First-principles data

With HSE06@PBE, we obtain for a (001)-oriented surface of alpha-PbF$_2$ (3.9-Å-thick slab) a CBM depth below vacuum of 2.17 eV.